At the r2SCAN level, a neutral N vacancy in Be2YN2Br [P-6m2] (24-atom cell, from the pure elements) shows a formation energy of 3.3 eV.

At the MACE-MPA-0 (machine-learned potential) level, a neutral H interstitial in Pb2ZrTiO6 [Pm] (30-atom cell, from the pure elements) (remark: doubtful: it relaxed to a cell whose proportions differ from the given one's by over 8%) shows a formation energy of 0.0 eV.

At the r2SCAN level, a neutral Ga interstitial in Al<sub>4</sub>GaInP<sub>4</sub>As<sub>2</sub> [C2, No. 5] (48-site supercell, all Δμ = 0 relative to the elemental phases) (remark: doubtful: it includes the strain energy of another functional's geometry) shows a formation energy of 3.8 eV.

At the PBEsol level, a neutral O interstitial defect in bcc rubidium (32-site supercell, all Δμ = 0 relative to the elemental phases) shows a formation energy of -3.0 eV.

According to LDA, neutral antisite Zn on the Sn sublattice in spinel zinc orthostannate [Fd-3m, No. 227] (28-site supercell, all Δμ = 0 relative to the elemental phases) (remark: doubtful: it includes the strain energy of another functional's geometry) has a formation energy of 3.1 eV.

According to r2SCAN, a neutral Sb-on-Ru antisite in TaRuSb [F-43m] (24-atom cell, from the pure elements) has a formation energy of 8.2 eV.

At the PW91 level, a neutral O vacancy (next to 1 Ge, 1 Hf and 1 Ti) in HfTiGe2O8 [Immm] (36-atom cell, from the pure elements) (remark: doubtful: it includes the strain energy of another functional's geometry) shows a formation energy of 4.6 eV.

At the PBE+D3(BJ) level, a neutral Ti monovacancy in 1T-titanium diselenide (27-site supercell, μ_Ti at the Ti-rich limit) shows a formation energy of 5.5 eV.